| Formula | Space group | System | Functional | Remark | Nearest-neighbour distance dNN of Er (neighbour: N), charge +3 [Å] | Δr(Er) from the lattice site, q = +3 [Å] | Nearest-neighbour distance dNN of Er (neighbour: N), charge +2 [Å] | Δr(Er) from the lattice site, q = +2 [Å] | Nearest-neighbour distance dNN of Er (neighbour: N), charge 0 [Å] | Δr(Er) from the lattice site, q = 0 [Å] |
|---|---|---|---|---|---|---|---|---|---|---|
| Al7BN8 | No. 8 | Er_Al center, atomically ordered alloy, substitution at the 4b Wyckoff site, 4 neighbouring N atoms, average site–N distance 1.90 Å | DD-RSH-CAM | this charge state isn't settled | 2.16 | 0.36 | 2.14 | 0.30 | 2.15 | 0.18 |